r2SCAN+rVV10 gives CsNaLi4AsP (Pmm2, no. 25) a theoretical smallest direct gap of 0.711 eV. RS-DDH predicts that BaSrScNbO6 (Cm, no. 8) (+1% (001) biaxial strain, out-of-plane dimension fixed) has a theoretical smallest direct gap of 4.787 eV.